Calculated properties

Compound & Symmetry & Theory & Remark & Enthalpy of formation [eV atom⁻¹] \\
\hline
GeTe2O6 & P21/c & PBE+D3(BJ) & doubtful: it includes the strain energy of another functional's geometry & -1.28 \\
CoPd & R$\bar{3}$m, #166 & DFT (PBE) & - & 0.10 \\
Al$_{2}$As$_{3}$In$_{2}$P & P1, #1 & PBEsol+D3(BJ) & doubtful: it includes the strain energy of another functional's geometry & -0.27 \\
N$_{2}$NbTa & P$\bar{6}$, #174 & TPSS & doubtful: it includes the strain energy of another functional's geometry & -1.13 \\